cubic In3(PO4)2 (space group I-43d, #220) | DFT-r2SCAN | crystallographic density Dx 5.10 g/cm^3 | decomposition energy ΔEd (compound minus competing phases) -6 meV per atom | cohesive energy 4.91 eV/atom [expt.: In3(PO4)2 (cubic): density = 5.12 g/cm³ (calculated from X-ray cell)]